interstitial O near the a-SiO2/a-InGaZnO4 interface (model 2), 6.3 Å into the amorphous InGaZnO4 from interface 2, bonded to 1 Ga + 1 In + 1 Zn at charge +2, bonded to 1 Ga + 1 In + 1 Zn at charge -2
functional: HISS
remark: one site in one model; the same calculation in HSE06 missed its lab check
ε(+2/+1) − E_VBM, a-InGaZnO4: 1.23 eV